Relaxed structures from a DFT study of interstitial F at the coincidence interface of Pnma NiSi(010) with Ta-terminated WC-type TaN(0001)

They can include metastable forms and reference structures, such as a clean host or a free molecule. Learned potentials proposed many of the starting structures, and made any amorphous part.

A slab (FN57Ni72Si72Ta76), relaxed in r2SCAN with the first 58 atoms held:
278
Lattice="5.1101 5.5699 0 -15.3303 11.1397 0 0 0 34.4" pbc="T T F"
N -0.074 0.085 13.691
N -1.903 2.437 13.698
N 1.021 2.714 13.693
N -3.801 4.75 13.738
N -0.84 5.051 13.725
N 2.139 5.364 13.677
N 0.242 7.666 13.691
N -10.554 9.184 13.733
N -7.588 9.476 13.725
N -4.634 9.766 13.745
N -12.416 11.509 13.699
N -9.488 11.824 13.68
N -6.497 12.125 13.7
N -11.359 14.149 13.678
N -8.415 14.457 13.674
N -8.675 6.841 13.757
N -5.695 7.109 13.754
N -2.747 7.384 13.77
N -1.7 10.045 13.775
Ta 0.819 4.392 15.137
Ta 1.862 7.042 15.098
Ta -7.904 11.197 15.1
Ta -12.706 13.131 15.128
Ta -9.766 13.466 15.105
Ta -6.839 13.784 15.136
Ta -0.34 1.745 15.156
Ta -2.147 4.115 15.248
Ta 3.726 4.629 15.182
Ta -7.13 6.185 15.24
Ta -4.139 6.348 15.224
Ta -1.116 6.737 15.195
Ta -8.928 8.512 15.241
Ta -5.986 8.781 15.188
Ta -3.072 9.076 15.245
Ta -0.087 9.301 15.15
Ta -13.846 10.562 15.159
Ta -10.824 10.837 15.226
Ta -4.951 11.445 15.183
Si 2.403 5.701 17.246
Ni -6.505 12.171 17.19
Ni 1.123 1.718 17.268
Si -0.159 3.743 17.339
Ni 0.737 7.537 17.307
Si -10.601 8.76 17.346
Si -7.922 10.109 17.319
Si -12.514 11.301 17.301
Si -9.82 14.911 17.269
Ni -1.857 2.303 17.388
Si -2.525 5.937 17.367
Si -5.017 9.732 17.426
Si -2.6 10.581 17.409
Ni -8.991 12.522 17.361
Ni -11.563 13.456 17.361
Si -5.064 4.278 17.529
Ni -9.11 6.964 17.486
Ni -4.237 7.472 17.526
Ni -6.747 7.99 17.485
Ni -1.676 8.162 17.463
F -5.493 5.486 5.044
Ta -0.315 1.742 6.504
Ta -5.157 3.802 6.513
Ta -2.184 4.082 6.538
Ta 0.755 4.39 6.508
Ta 3.717 4.675 6.498
Ta -7.03 6.13 6.503
Ta -4.087 6.406 6.523
Ta -1.15 6.744 6.539
Ta 1.821 7.034 6.516
Ta -8.899 8.473 6.533
Ta -13.757 10.534 6.502
Ta -10.796 10.825 6.508
Ta -7.84 11.122 6.521
Ta -4.862 11.409 6.544
Ta -12.684 13.174 6.5
Ta -9.72 13.465 6.502
Ta -6.754 13.756 6.509
Ta -5.973 8.8 6.559
Ta -3.048 9.044 6.564
N -0.049 0.084 7.968
N -1.934 2.431 7.986
N 1.026 2.723 7.97
N -3.813 4.768 8.004
N -0.86 5.071 7.994
N 2.098 5.364 7.972
N -8.645 6.818 8.001
N -5.705 7.114 8.011
N -2.75 7.403 8.008
N 0.21 7.712 7.985
N -10.529 9.167 7.984
N -7.575 9.46 8.005
N -4.62 9.752 8.024
N -1.673 10.045 8.007
N -12.417 11.514 7.971
N -9.456 11.805 7.978
N -6.495 12.099 7.99
N -11.344 14.154 7.966
N -8.381 14.445 7.971
Ta -0.329 1.746 9.381
Ta -5.174 3.794 9.407
Ta -2.214 4.091 9.407
Ta 0.746 4.385 9.386
Ta 3.705 4.677 9.375
Ta -7.053 6.137 9.418
Ta -4.097 6.43 9.419
Ta -1.14 6.727 9.411
Ta 1.821 7.023 9.389
Ta -8.933 8.485 9.411
Ta -5.978 8.776 9.427
Ta -3.021 9.07 9.431
Ta -13.776 10.539 9.378
Ta -10.816 10.831 9.387
Ta -7.857 11.125 9.397
Ta -4.898 11.417 9.417
Ta -12.701 13.178 9.376
Ta -9.741 13.471 9.376
Ta -6.78 13.764 9.389
N -0.055 0.083 10.825
N -1.933 2.431 10.837
N 1.021 2.723 10.825
N 2.1 5.359 10.825
N 0.21 7.705 10.85
N -10.543 9.174 10.845
N -12.425 11.514 10.828
N -9.471 11.807 10.831
N -6.506 12.105 10.844
N -11.352 14.156 10.82
N -8.392 14.451 10.824
N -3.823 4.77 10.864
N -0.862 5.067 10.853
N -8.657 6.826 10.871
N -5.706 7.111 10.875
N -2.75 7.406 10.877
N -7.587 9.461 10.858
N -4.626 9.755 10.876
N -1.673 10.047 10.878
Ta -0.326 1.746 12.269
Ta -5.168 3.787 12.301
Ta -2.205 4.087 12.305
Ta 0.755 4.381 12.274
Ta 3.706 4.676 12.267
Ta -7.055 6.138 12.329
Ta -4.094 6.425 12.325
Ta -1.135 6.72 12.304
Ta 1.832 7.02 12.264
Ta -8.935 8.492 12.311
Ta -5.978 8.777 12.314
Ta -3.019 9.065 12.332
Ta -13.777 10.54 12.27
Ta -10.822 10.831 12.289
Ta -7.861 11.127 12.273
Ta -4.9 11.421 12.306
Ta -12.703 13.177 12.261
Ta -9.748 13.474 12.253
Ta -6.784 13.772 12.279
Si -0.546 1.053 18.804
Ni 3.729 4.473 18.803
Si 2.021 2.975 18.876
Ni -14.126 10.655 18.91
Si -7.92 13.856 18.859
Si -3.301 3.028 19.013
Ni -1.588 4.532 19.007
Ni 0.965 5.109 18.955
Si -0.669 6.733 18.993
Ni -11.551 10.014 19.03
Si -10.634 12.146 18.974
Ni -4.058 5.279 19.215
Si -5.769 6.775 19.165
Si -8.233 8.349 19.191
Si -3.162 8.529 19.224
Ni -6.533 10.001 19.184
Si -5.616 12.188 19.241
Ni -1.457 10.082 19.287
Ni -8.999 10.61 19.261
Ni -3.973 10.688 19.326
Ni 1.033 1.654 20.542
Ni -1.579 2.325 20.521
Si 2.676 5.7 20.507
Ni -11.697 13.505 20.532
Si -10.003 14.999 20.545
Si 0.104 3.826 20.598
Si -12.574 11.315 20.608
Ni 0.978 7.246 20.679
Ni -9.123 12.819 20.677
Si -4.97 3.885 20.849
Si -2.412 5.777 20.779
Ni -1.549 7.941 20.825
Si -10.058 9.379 20.779
Si -7.452 11.271 20.846
Ni -6.623 13.47 20.818
Si -7.488 5.744 20.944
Ni -9.189 7.217 20.938
Ni -4.113 7.263 20.902
Si -4.988 9.442 20.925
Ni -6.649 7.918 20.951
Si -0.589 1.066 22.187
Si 1.997 2.923 22.196
Ni 3.67 4.451 22.186
Ni -14.213 10.728 22.246
Si -3.12 2.923 22.323
Ni -1.439 4.438 22.332
Ni 1.105 5.108 22.256
Si -10.791 12.26 22.275
Si -8.254 14.131 22.344
Si -0.567 6.632 22.41
Ni -11.67 10.058 22.356
Ni -9.12 10.722 22.394
Ni -3.991 5.127 22.499
Si -3.117 8.515 22.548
Si -5.7 12.203 22.534
Si -5.679 6.641 22.6
Si -8.234 8.532 22.57
Ni -6.549 10.028 22.598
Ni -1.432 10.022 22.583
Ni -3.999 10.691 22.605
Ni 1.026 1.675 23.887
Ni -1.503 2.308 23.89
Si 0.181 3.823 23.939
Si 2.703 5.633 23.913
Ni -11.784 13.532 23.911
Si -10.101 15.066 23.925
Ni 1.07 7.191 24.001
Si -12.59 11.349 23.98
Ni -9.23 12.887 23.986
Si -2.352 5.704 24.092
Si -10.137 9.485 24.069
Ni -6.688 13.546 24.101
Si -4.891 3.84 24.196
Ni -9.222 7.246 24.184
Ni -4.035 7.217 24.21
Ni -1.464 7.893 24.156
Si -7.583 11.354 24.151
Si -7.512 5.698 24.306
Ni -6.64 7.89 24.287
Si -4.967 9.418 24.289
Si -0.645 0.996 25.482
Ni -14.199 10.767 25.535
Si -2.932 2.83 25.613
Ni -1.323 4.433 25.622
Ni 3.616 4.398 25.591
Ni 1.157 4.994 25.604
Ni -9.203 10.77 25.677
Si -10.744 12.466 25.654
Si -8.308 14.216 25.67
Si 1.926 2.754 25.762
Si -0.411 6.576 25.777
Si -3.035 8.552 25.802
Si -8.374 8.661 25.771
Ni -6.644 10.091 25.816
Ni -11.711 10.204 25.776
Si -5.79 12.26 25.79
Ni -3.885 5.028 25.9
Si -5.599 6.546 25.908
Ni -1.305 9.986 25.949
Ni -4.065 10.742 25.917
Ni 1.418 7.015 27.228
Ni -6.76 7.957 27.161
Ni 0.697 1.36 27.284
Ni -3.977 7.24 27.307
Ni -9.336 7.403 27.313
Ni -1.384 7.793 27.343
Si -12.572 11.655 27.346
Ni -6.87 13.568 27.314
Ni -11.613 13.803 27.341
Si 0.046 3.614 27.408
Si -2.24 5.767 27.446
Si -4.711 3.519 27.49
Si -7.579 5.973 27.517
Si -10.197 9.461 27.486
Si -10.338 15.857 27.499
Si 2.305 4.773 27.626
Si -5.083 9.262 27.583
Si -8.014 11.503 27.574
Ni -2.402 3.575 27.719
Si -1.511 1.453 27.846
Ni -10.303 11.678 27.761
Ni -2.949 9.49 27.898
Ni -5.869 11.28 27.867
Si -9.239 13.709 27.886

A slab (FN57Ni72Si72Ta76), relaxed in r2SCAN with the first 58 atoms held:
278
Lattice="5.1101 5.5699 0 -15.3303 11.1397 0 0 0 34.4" pbc="T T F"
N -0.074 0.085 13.691
N -1.903 2.437 13.698
N 1.021 2.714 13.693
N -3.801 4.75 13.738
N -0.84 5.051 13.725
N 2.139 5.364 13.677
N 0.242 7.666 13.691
N -10.554 9.184 13.733
N -7.588 9.476 13.725
N -4.634 9.766 13.745
N -12.416 11.509 13.699
N -9.488 11.824 13.68
N -6.497 12.125 13.7
N -11.359 14.149 13.678
N -8.415 14.457 13.674
N -8.675 6.841 13.757
N -5.695 7.109 13.754
N -2.747 7.384 13.77
N -1.7 10.045 13.775
Ta 0.819 4.392 15.137
Ta 1.862 7.042 15.098
Ta -7.904 11.197 15.1
Ta -12.706 13.131 15.128
Ta -9.766 13.466 15.105
Ta -6.839 13.784 15.136
Ta -0.34 1.745 15.156
Ta -2.147 4.115 15.248
Ta 3.726 4.629 15.182
Ta -7.13 6.185 15.24
Ta -4.139 6.348 15.224
Ta -1.116 6.737 15.195
Ta -8.928 8.512 15.241
Ta -5.986 8.781 15.188
Ta -3.072 9.076 15.245
Ta -0.087 9.301 15.15
Ta -13.846 10.562 15.159
Ta -10.824 10.837 15.226
Ta -4.951 11.445 15.183
Si 2.403 5.701 17.246
Ni -6.505 12.171 17.19
Ni 1.123 1.718 17.268
Si -0.159 3.743 17.339
Ni 0.737 7.537 17.307
Si -10.601 8.76 17.346
Si -7.922 10.109 17.319
Si -12.514 11.301 17.301
Si -9.82 14.911 17.269
Ni -1.857 2.303 17.388
Si -2.525 5.937 17.367
Si -5.017 9.732 17.426
Si -2.6 10.581 17.409
Ni -8.991 12.522 17.361
Ni -11.563 13.456 17.361
Si -5.064 4.278 17.529
Ni -9.11 6.964 17.486
Ni -4.237 7.472 17.526
Ni -6.747 7.99 17.485
Ni -1.676 8.162 17.463
F -12.665 13.127 4.415
Ta -12.682 13.168 6.292
Ta -0.356 1.757 6.522
Ta -5.159 3.802 6.535
Ta -2.205 4.097 6.521
Ta 0.727 4.413 6.518
Ta 3.744 4.692 6.519
Ta -7.035 6.136 6.545
Ta -4.083 6.438 6.544
Ta -1.127 6.738 6.533
Ta 1.834 7.018 6.528
Ta -8.907 8.468 6.534
Ta -5.952 8.768 6.542
Ta -3.001 9.07 6.546
Ta -13.77 10.5 6.501
Ta -10.766 10.78 6.516
Ta -7.826 11.111 6.528
Ta -4.879 11.404 6.535
Ta -9.692 13.466 6.515
Ta -6.766 13.76 6.515
N -12.42 11.513 7.95
N -11.348 14.149 7.947
N -0.058 0.083 7.977
N -1.932 2.431 7.985
N 1.009 2.73 7.969
N -3.818 4.777 8.007
N -0.858 5.073 7.991
N 2.095 5.364 7.984
N -8.65 6.819 8.009
N -5.696 7.114 8.017
N -2.741 7.414 8.013
N 0.215 7.71 7.999
N -10.526 9.165 7.989
N -7.571 9.454 8.001
N -4.617 9.751 8.013
N -1.664 10.05 8.017
N -9.45 11.797 7.982
N -6.495 12.093 7.993
N -8.386 14.442 7.974
Ta -12.701 13.175 9.347
Ta -0.328 1.745 9.384
Ta -5.172 3.798 9.416
Ta -2.215 4.094 9.404
Ta 0.746 4.384 9.386
Ta 3.702 4.672 9.377
Ta -7.053 6.139 9.429
Ta -4.096 6.435 9.426
Ta -1.139 6.731 9.412
Ta 1.821 7.025 9.394
Ta -8.932 8.483 9.414
Ta -5.975 8.776 9.423
Ta -3.02 9.072 9.429
Ta -13.775 10.542 9.373
Ta -10.819 10.831 9.385
Ta -7.855 11.121 9.399
Ta -4.898 11.415 9.416
Ta -9.744 13.467 9.376
Ta -6.781 13.761 9.393
N -0.054 0.082 10.826
N -1.932 2.434 10.838
N 1.025 2.722 10.821
N 2.1 5.358 10.828
N -10.544 9.173 10.846
N -12.427 11.517 10.819
N -9.472 11.805 10.832
N -6.506 12.105 10.845
N -11.355 14.151 10.813
N -8.392 14.451 10.823
N -3.82 4.772 10.868
N -0.864 5.067 10.852
N -8.659 6.826 10.873
N -5.705 7.114 10.88
N -2.748 7.41 10.878
N 0.211 7.705 10.853
N -7.586 9.46 10.858
N -4.626 9.754 10.874
N -1.673 10.048 10.883
Ta -0.325 1.746 12.269
Ta -5.168 3.788 12.304
Ta -2.205 4.087 12.306
Ta 0.755 4.38 12.273
Ta 3.706 4.675 12.266
Ta -7.055 6.138 12.332
Ta -4.093 6.426 12.327
Ta -1.135 6.72 12.304
Ta 1.833 7.02 12.266
Ta -8.935 8.492 12.312
Ta -5.978 8.777 12.314
Ta -3.019 9.066 12.333
Ta -13.778 10.54 12.267
Ta -10.823 10.831 12.287
Ta -7.862 11.127 12.273
Ta -4.901 11.421 12.306
Ta -12.703 13.176 12.253
Ta -9.749 13.473 12.252
Ta -6.785 13.773 12.279
Si -0.546 1.053 18.804
Ni 3.729 4.473 18.803
Si 2.021 2.975 18.875
Ni -14.127 10.656 18.909
Si -7.92 13.857 18.858
Si -3.301 3.028 19.013
Ni -1.588 4.532 19.007
Ni 0.965 5.11 18.954
Si -0.67 6.733 18.993
Ni -11.551 10.014 19.029
Si -10.634 12.146 18.974
Ni -4.058 5.279 19.215
Si -5.769 6.775 19.164
Si -8.233 8.35 19.191
Si -3.162 8.529 19.223
Ni -6.533 10.002 19.184
Si -5.615 12.189 19.24
Ni -1.457 10.082 19.287
Ni -8.999 10.61 19.26
Ni -3.973 10.688 19.326
Ni 1.033 1.655 20.541
Ni -1.579 2.325 20.52
Si 2.676 5.7 20.506
Ni -11.698 13.506 20.531
Si -10.002 15 20.545
Si 0.104 3.826 20.598
Si -12.574 11.316 20.607
Ni 0.978 7.246 20.679
Ni -9.123 12.82 20.677
Si -4.97 3.885 20.849
Si -2.412 5.777 20.778
Ni -1.549 7.941 20.825
Si -10.058 9.38 20.778
Si -7.452 11.272 20.846
Ni -6.623 13.471 20.817
Si -7.488 5.744 20.944
Ni -9.188 7.218 20.937
Ni -4.113 7.263 20.901
Si -4.988 9.441 20.924
Ni -6.649 7.919 20.951
Si -0.589 1.066 22.186
Si 1.998 2.924 22.196
Ni 3.67 4.451 22.185
Ni -14.213 10.729 22.245
Si -3.12 2.923 22.322
Ni -1.439 4.438 22.331
Ni 1.106 5.109 22.255
Si -10.791 12.261 22.274
Si -8.254 14.132 22.343
Si -0.567 6.632 22.409
Ni -11.67 10.059 22.355
Ni -9.12 10.723 22.393
Ni -3.991 5.127 22.498
Si -3.117 8.515 22.547
Si -5.7 12.204 22.532
Si -5.68 6.641 22.599
Si -8.234 8.533 22.569
Ni -6.549 10.028 22.596
Ni -1.432 10.022 22.582
Ni -3.999 10.691 22.604
Ni 1.026 1.676 23.886
Ni -1.503 2.309 23.89
Si 0.182 3.823 23.938
Si 2.703 5.633 23.913
Ni -11.783 13.532 23.91
Si -10.101 15.067 23.925
Ni 1.07 7.191 23.999
Si -12.59 11.349 23.979
Ni -9.23 12.888 23.985
Si -2.352 5.704 24.091
Si -10.137 9.486 24.067
Si -7.582 11.355 24.15
Ni -6.688 13.547 24.1
Si -4.891 3.84 24.195
Ni -9.222 7.247 24.183
Ni -4.035 7.217 24.208
Ni -1.464 7.893 24.154
Si -7.512 5.699 24.305
Ni -6.64 7.89 24.285
Si -4.967 9.418 24.287
Si -0.645 0.996 25.482
Ni -14.198 10.767 25.534
Si -2.933 2.83 25.612
Ni -1.323 4.433 25.621
Ni 3.617 4.398 25.591
Ni 1.158 4.994 25.604
Ni -9.203 10.771 25.676
Si -10.744 12.467 25.654
Si -8.307 14.217 25.669
Si 1.926 2.755 25.762
Si -0.411 6.575 25.775
Si -3.036 8.553 25.8
Si -8.374 8.661 25.77
Ni -6.644 10.092 25.815
Ni -11.711 10.205 25.775
Si -5.79 12.26 25.788
Ni -3.885 5.029 25.899
Si -5.6 6.546 25.907
Ni -1.306 9.986 25.947
Ni -4.065 10.743 25.915
Ni 1.417 7.015 27.227
Ni -6.76 7.957 27.16
Ni 0.697 1.36 27.284
Ni -3.977 7.241 27.304
Ni -9.337 7.404 27.311
Ni -1.384 7.793 27.341
Si -12.572 11.655 27.346
Ni -6.87 13.568 27.312
Ni -11.612 13.803 27.34
Si 0.045 3.613 27.406
Si -2.241 5.768 27.445
Si -4.712 3.519 27.489
Si -7.579 5.973 27.516
Si -10.197 9.461 27.485
Si -10.337 15.856 27.498
Si 2.304 4.774 27.625
Si -5.084 9.262 27.582
Si -8.014 11.503 27.572
Ni -2.403 3.575 27.718
Si -1.512 1.453 27.845
Ni -10.302 11.678 27.76
Ni -2.95 9.491 27.896
Ni -5.868 11.281 27.865
Si -9.238 13.709 27.885

A slab (FN57Ni72Si72Ta76), relaxed in r2SCAN with the first 58 atoms held:
278
Lattice="5.1101 5.5699 0 -15.3303 11.1397 0 0 0 34.4" pbc="T T F"
N -0.074 0.085 13.691
N -1.903 2.437 13.698
N 1.021 2.714 13.693
N -3.801 4.75 13.738
N -0.84 5.051 13.725
N 2.139 5.364 13.677
N 0.242 7.666 13.691
N -10.554 9.184 13.733
N -7.588 9.476 13.725
N -4.634 9.766 13.745
N -12.416 11.509 13.699
N -9.488 11.824 13.68
N -6.497 12.125 13.7
N -11.359 14.149 13.678
N -8.415 14.457 13.674
N -8.675 6.841 13.757
N -5.695 7.109 13.754
N -2.747 7.384 13.77
N -1.7 10.045 13.775
Ta 0.819 4.392 15.137
Ta 1.862 7.042 15.098
Ta -7.904 11.197 15.1
Ta -12.706 13.131 15.128
Ta -9.766 13.466 15.105
Ta -6.839 13.784 15.136
Ta -0.34 1.745 15.156
Ta -2.147 4.115 15.248
Ta 3.726 4.629 15.182
Ta -7.13 6.185 15.24
Ta -4.139 6.348 15.224
Ta -1.116 6.737 15.195
Ta -8.928 8.512 15.241
Ta -5.986 8.781 15.188
Ta -3.072 9.076 15.245
Ta -0.087 9.301 15.15
Ta -13.846 10.562 15.159
Ta -10.824 10.837 15.226
Ta -4.951 11.445 15.183
Si 2.403 5.701 17.246
Ni -6.505 12.171 17.19
Ni 1.123 1.718 17.268
Si -0.159 3.743 17.339
Ni 0.737 7.537 17.307
Si -10.601 8.76 17.346
Si -7.922 10.109 17.319
Si -12.514 11.301 17.301
Si -9.82 14.911 17.269
Ni -1.857 2.303 17.388
Si -2.525 5.937 17.367
Si -5.017 9.732 17.426
Si -2.6 10.581 17.409
Ni -8.991 12.522 17.361
Ni -11.563 13.456 17.361
Si -5.064 4.278 17.529
Ni -9.11 6.964 17.486
Ni -4.237 7.472 17.526
Ni -6.747 7.99 17.485
Ni -1.676 8.162 17.463
Ta -0.316 1.745 6.504
Ta -5.16 3.797 6.535
Ta -2.203 4.093 6.522
Ta 0.757 4.384 6.508
Ta 3.72 4.674 6.5
Ta -7.036 6.135 6.544
Ta -4.082 6.433 6.542
Ta -1.127 6.73 6.529
Ta 1.832 7.024 6.513
Ta -8.913 8.475 6.529
Ta -5.958 8.771 6.54
Ta -3.004 9.069 6.544
Ta -13.758 10.533 6.501
Ta -10.796 10.822 6.509
Ta -7.837 11.113 6.519
Ta -4.88 11.408 6.534
Ta -12.684 13.173 6.5
Ta -9.722 13.462 6.502
Ta -6.761 13.753 6.514
N -0.048 0.083 7.968
N -1.934 2.432 7.981
N 1.026 2.723 7.971
N -3.819 4.775 8.005
N -0.861 5.069 7.99
N 2.1 5.362 7.974
N -8.652 6.82 8.007
N -5.698 7.114 8.014
N -2.743 7.412 8.011
N 0.214 7.707 7.996
N -10.532 9.165 7.986
N -7.575 9.456 7.998
N -4.619 9.752 8.011
N -1.666 10.048 8.014
N -12.418 11.513 7.97
N -9.458 11.803 7.977
N -6.498 12.096 7.99
N -11.344 14.153 7.967
N -8.382 14.444 7.972
Ta -0.329 1.746 9.38
Ta -5.173 3.797 9.415
Ta -2.214 4.091 9.402
Ta 0.746 4.385 9.384
Ta 3.705 4.677 9.376
Ta -7.054 6.139 9.427
Ta -4.097 6.434 9.424
Ta -1.139 6.729 9.409
Ta 1.821 7.023 9.388
Ta -8.934 8.484 9.41
Ta -5.976 8.777 9.42
Ta -3.021 9.071 9.427
Ta -13.776 10.539 9.378
Ta -10.817 10.83 9.387
Ta -7.858 11.123 9.395
Ta -4.899 11.416 9.414
Ta -12.701 13.177 9.376
Ta -9.741 13.469 9.376
Ta -6.782 13.762 9.39
N -0.055 0.083 10.824
N -1.933 2.433 10.835
N 1.022 2.723 10.825
N 2.1 5.359 10.825
N -10.543 9.173 10.845
N -12.426 11.514 10.828
N -9.471 11.806 10.831
N -6.507 12.104 10.843
N -11.352 14.155 10.82
N -8.392 14.45 10.824
N -3.821 4.771 10.867
N -0.863 5.066 10.85
N -8.66 6.827 10.871
N -5.705 7.114 10.878
N -2.748 7.409 10.876
N 0.211 7.704 10.85
N -7.586 9.46 10.856
N -4.627 9.754 10.872
N -1.673 10.047 10.881
Ta -0.326 1.746 12.269
Ta -5.168 3.787 12.303
Ta -2.205 4.087 12.304
Ta 0.755 4.381 12.273
Ta 3.706 4.676 12.266
Ta -7.055 6.138 12.331
Ta -4.093 6.426 12.326
Ta -1.135 6.72 12.303
Ta 1.833 7.02 12.264
Ta -8.935 8.492 12.311
Ta -5.978 8.777 12.313
Ta -3.019 9.065 12.332
Ta -13.778 10.54 12.269
Ta -10.822 10.831 12.289
Ta -7.861 11.127 12.272
Ta -4.901 11.421 12.305
Ta -12.703 13.176 12.261
Ta -9.748 13.473 12.253
Ta -6.784 13.772 12.279
Si -0.546 1.054 18.805
Ni 3.73 4.474 18.801
Si 2.023 2.975 18.874
Ni -14.125 10.656 18.907
Si -7.915 13.855 18.855
Si -3.299 3.028 19.013
Ni -1.588 4.534 19.011
Ni 0.966 5.11 18.956
Si -0.67 6.734 18.995
Ni -11.55 10.014 19.028
Si -10.633 12.145 18.972
Ni -4.057 5.28 19.214
Si -5.769 6.775 19.165
Si -8.231 8.347 19.192
Si -3.161 8.528 19.224
Ni -6.532 10 19.184
Si -5.614 12.187 19.24
Ni -1.457 10.082 19.286
Ni -8.999 10.608 19.259
Ni -3.972 10.687 19.327
Ni 1.037 1.654 20.539
Ni -1.579 2.326 20.525
Si 2.68 5.703 20.504
Ni -11.694 13.505 20.53
Si -9.999 14.999 20.543
Si 0.105 3.824 20.598
Si -12.572 11.314 20.606
Ni 0.98 7.248 20.678
Ni -9.122 12.819 20.673
Si -4.97 3.886 20.848
Si -2.413 5.778 20.784
Ni -1.548 7.942 20.827
Si -10.057 9.377 20.777
Si -7.453 11.271 20.844
Ni -6.622 13.469 20.815
Si -7.486 5.741 20.946
Ni -9.187 7.215 20.939
Ni -4.113 7.264 20.904
Si -4.987 9.44 20.925
Ni -6.648 7.917 20.953
Si -0.581 1.062 22.181
Si 2.004 2.922 22.192
Ni 3.675 4.45 22.182
Ni 1.11 5.112 22.245
Ni -14.208 10.726 22.245
Si -3.124 2.928 22.327
Ni -1.438 4.441 22.337
Si -10.788 12.259 22.273
Si -8.252 14.128 22.343
Si -0.562 6.639 22.414
Ni -11.668 10.056 22.354
Ni -9.12 10.721 22.392
Ni -3.994 5.126 22.499
Si -5.701 12.203 22.532
Si -5.681 6.638 22.602
Si -8.235 8.531 22.569
Si -3.112 8.513 22.553
Ni -6.551 10.027 22.593
Ni -1.429 10.022 22.586
Ni -3.999 10.69 22.606
Ni 1.035 1.673 23.885
Ni -1.493 2.306 23.876
Si 0.205 3.816 23.919
Si 2.712 5.635 23.906
Ni -11.78 13.529 23.909
Si -10.1 15.065 23.922
Ni 1.078 7.194 24.005
Si -12.582 11.345 23.98
Ni -9.229 12.887 23.987
Si -2.366 5.708 24.088
Si -10.139 9.484 24.067
Si -7.584 11.352 24.149
Ni -6.689 13.546 24.101
Si -4.891 3.854 24.219
Ni -9.223 7.245 24.18
Ni -4.042 7.215 24.216
Ni -1.461 7.9 24.166
Si -7.508 5.693 24.315
Ni -6.642 7.886 24.287
Si -4.977 9.419 24.281
Si -0.643 0.998 25.478
Ni -14.197 10.769 25.527
Si -2.926 2.832 25.598
Ni -1.302 4.42 25.562
Ni 3.621 4.398 25.592
Ni 1.178 4.993 25.595
Si -0.398 6.548 25.739
Ni -9.202 10.767 25.676
Si -10.741 12.465 25.654
Si -8.307 14.218 25.674
Si 1.929 2.746 25.769
Si -3.048 8.578 25.781
Si -8.377 8.656 25.768
Ni -6.65 10.088 25.816
Ni -11.71 10.207 25.788
Si -5.796 12.258 25.788
Si -5.599 6.538 25.914
Ni -4.076 10.743 25.905
Ni -3.882 4.999 25.966
Ni -1.302 9.993 25.981
Ni 1.356 7.086 27.234
Ni -1.383 7.788 27.247
Ni -6.768 7.948 27.161
Ni 0.678 1.349 27.29
Ni -3.953 7.23 27.274
Ni -9.342 7.399 27.308
Si -12.578 11.673 27.347
Ni -6.871 13.561 27.317
Ni -11.594 13.808 27.339
Si 0.07 3.623 27.393
Si -2.2 5.76 27.404
Si -7.596 5.964 27.52
Si -10.195 9.454 27.488
Si -10.319 15.845 27.488
Si -4.786 3.619 27.648
Si 2.301 4.801 27.622
Si -5.081 9.246 27.564
Si -8.011 11.489 27.576
Ni -2.33 3.559 27.651
Ni -10.304 11.669 27.758
Si -1.546 1.435 27.854
Ni -2.947 9.472 27.891
Ni -5.863 11.268 27.865
Si -9.227 13.691 27.89
F -4.892 4.289 29.115
